DFT results

Ia3̄ Y₂O₃ (110)/Fm3̄m Pt (110) junction | r²SCAN+rVV10 (remark: an idealized interface; this method failed its lab check) | inverse interface capacitance with frozen ions -1.0 m²/F | added equivalent oxide thickness with frozen ions -0.3 Å
I4/mcm Ta2Ni(110) on P-3m1 Sb2Te(0001) | r²SCAN+rVV10 | work of separation 3.03 J/m² | shortest distance across 2.71 Å | contact potential -0.37 eV
TiNi/4H-SiC (0001) contact | r²SCAN with HSE06 band edges (remark: this method failed its lab check) | electron barrier 1.19 eV | hole barrier 1.95 eV
Pd-for-Ni substitution at the NiSi₂/Si interface, NiSi₂(110) ∥ Si(110), 1.59×10¹⁴ per cm² | r²SCAN (remark: another sort of site lies lower; an idealized interface; this method failed its lab check) | segregation energy (from the interior of NiSi2) -0.33 eV | shift of the electron barrier (doped less clean) 0.01 eV